{"formula": "AlPt3", "sg": "Pm-3m", "case": "biaxially strained by +1.6% in the (110) plane, cell otherwise fixed", "xc": "PBEsol", "density of states within about 0.2 eV of the Fermi level [states/eV per atom]": 0.690, "mean Fermi velocity [10⁵ m/s]": 3.773, "energy relative to the unstrained cell [meV/atom]": 12.93, "mean in-plane stress, positive in tension [GPa]": 8.491}
{"formula": "Sr4BaN2Te2", "sg": "C2/m", "xc": "r²SCAN", "volume [Å³ per atom]": 31.7}
{"formula": "Ga3Al5As4Bi4", "sg": "R3m", "xc": "r2SCAN+D3(BJ)", "theoretical band gap [eV]": 0.00}
{"formula": "AlPt2Y", "sg": "P63/mmc", "xc": "HSEsol+SOC", "density of states within about 0.2 eV of the Fermi level [states/eV per atom]": 0.437}
{"formula": "MgMn3SeSTe2", "sg": "Pm", "xc": "LDA", "remark": "not the ground state", "volume [Å³ per atom]": 26.3}
{"formula": "MgSe2", "sg": "C2/m", "xc": "LDA", "volume [Å³ per atom]": 23.8}
{"formula": "PdLa2Mg2", "sg": "I4/mmm", "case": "-1.5% (001) biaxial strain", "xc": "PET-MAD-S 1.6 (machine-learned potential)", "volume [Å³ per atom]": 26.4}
{"formula": "BaLaNO", "sg": "R3m", "xc": "r²SCAN", "mean electron mass [electron masses]": 0.67}
{"formula": "B2PN", "sg": "P-4m2", "xc": "PBEsol", "elastic constant C33 [GPa]": 504.8, "elastic constant C44 [GPa]": 248.0, "Poisson's ratio (Hill average)": 0.146, "Vickers hardness (empirical estimate) [GPa]": 32.39, "longitudinal speed of sound in a polycrystal [km/s]": 12.70, "transverse speed of sound in a polycrystal [km/s]": 8.172}
{"formula": "HgPb6Se3Te4", "sg": "R3m", "xc": "HSE06", "mean electron mass [electron masses]": 0.65}
{"formula": "CdMgLi2N2", "sg": "R3m", "xc": "r²SCAN", "mean lattice thermal conductivity at 300 K [W/(m K)]": 4.443, "lattice thermal conductivity across the c axis at 300 K [W/(m K)]": 4.272, "lattice thermal conductivity along the c axis at 300 K [W/(m K)]": 4.785, "mean lattice thermal conductivity at 300 K with a single isotope of each element [W/(m K)]": 4.571}
{"formula": "1T-PdS2", "xc": "LDA", "density of states within about 0.2 eV of the Fermi level [states/eV per atom]": 0.332, "mean Fermi velocity [10⁵ m/s]": 3.985}
{"formula": "Zn4AgPtLa2", "sg": "Amm2", "xc": "r2SCAN+SOC", "theoretical band gap [eV]": 0.00}
{"formula": "AsOF", "sg": "Pna21", "xc": "HSE06+D3(BJ)", "theoretical band gap [eV]": 5.44}
{"formula": "Li2RbF3", "sg": "I4/mmm", "xc": "r²SCAN", "theoretical smallest direct gap [eV]": 8.405}
{"formula": "ordered Ge0.125Si0.875", "sg": "Cm", "xc": "HSE06", "shortest distance from Si to its first shell of neighbours [Å]": 2.346, "longest distance from Si to its first shell of neighbours [Å]": 2.402}
{"formula": "GaAl2Lu2N5", "sg": "R-3m", "case": "-3.6% [1-100] uniaxial strain, lateral dimensions fixed", "xc": "HSE06", "theoretical smallest direct gap [eV]": 2.787}
{"formula": "AuRb2H5", "sg": "I4mm", "case": "+2.4% (001) biaxial strain", "xc": "HSE06", "theoretical band gap [eV]": 2.62}
{"formula": "K3HF2", "sg": "P-3m1", "xc": "HSE06", "remark": "doubtful", "hole mass (harmonic mean over directions) [m_e]": 3.837}
{"formula": "MgCdHg2Se4", "sg": "Pm", "xc": "PET-MAD-S 1.6 (machine-learned potential)", "remark": "without LO-TO splitting", "top optical phonon [cm⁻¹]": 274}
{"formula": "InMg2", "sg": "Pmmn", "xc": "HSE06", "remark": "doubtful: it includes the strain energy of another functional's geometry", "energy of formation [eV per atom]": -0.11}
{"formula": "LuSnSbO6", "sg": "P312", "xc": "PBEsol", "remark": "without LO-TO splitting", "top optical phonon [cm⁻¹]": 659}
{"formula": "TiZrS3Se", "sg": "Cm", "xc": "r2SCAN+D3(BJ)-ATM", "energy of formation [eV per atom]": -1.64}
{"formula": "Al5N2P3", "sg": "R3m", "xc": "PBEsol", "shear modulus (Hill average) [GPa]": 49.26, "Young's modulus (Hill average) [GPa]": 128.0, "elastic constant C11 [GPa]": 166.9, "elastic constant C12 [GPa]": 67.57, "elastic constant C13 [GPa]": 63.38, "elastic constant C33 [GPa]": 249.1}